Q: What does PBE give for the (001) surface of BaLaY2In4 (P4/mmm) (another cut)?
A: The surface energy is 0.69 J/m².

Q: What does HSE (25% exact exchange in Si, 33% in Ge) defect energies with mass action give for SiGe grown at 750 °C with 37% Ge and Ga doping of 10^19.4 cm⁻³ (remark: in holes, at the solubility limit)?
A: The log10 of the doping limit per cm³ is 19.82.